RbNaCa2P2 [P4mm] by optB88-vdW -> hole mass (harmonic mean over directions) 0.758 m_e